DFT results

trigonal RhCo [#164], +1% [112̄0] uniaxial strain, lateral dimensions fixed; PBE; density of states within about 0.4 eV of the Fermi level 1.260 states/eV per atom; largest spin moment on one atom 1.827 μB; energy relative to the unstrained cell 1.454 meV/atom; uniaxial stress, positive in tension 3.737 GPa
rhombohedral InGaN₂ [#160]; rev-vdW-DF2; energy of formation -0.2 eV/atom
orthorhombic Ti₄AgCu₃ [#38], -1% isotropic strain within the (001) plane; PET-MAD-S 1.6 (machine-learned potential); volume 15 Å³/atom
tetragonal BaSrZr₂O₆ [#123], strained +2.25% in shear between [100] and [001]; PBEsol (remark: doubtful); hole mass (harmonic mean over directions) 1.227 m_e